Simulation summary

compound & symmetry & theory & result \\
\hline
monoclinic Cd$_2$Ge$_2$P$_3$Cl$_3$ & No. 12 & PBE+D3(BJ) & density 4.530 g/cm³; mean distance to the nearest neighbour 2.514 Å; lattice constant a 17.48 Å; lattice constant b 3.641 Å; lattice constant c 6.710 Å; β of the conventional cell 102.1 ° \\
orthorhombic Nb$_3$CN$_2$ & No. 47 & GGA-PBE & density 8.045 g/cm³; mean distance to the nearest neighbour 2.200 Å; lattice constant a 3.138 Å; lattice constant b 4.443 Å; lattice constant c 9.439 Å \\